{"formula": "HfSiO4", "sg": "I41/amd", "case": "Co on Hf's site, charge 0, spin 5/2, about Cs symmetry, nucleus: Co with 6 O at 1.98 to 2.12 Å, part of the defect and with the most spin", "xc": "HSE06", "remark": "not checked against measurements", "C_Q(⁵⁹Co) [MHz]": 194, "electric field gradient asymmetry parameter": 0.61}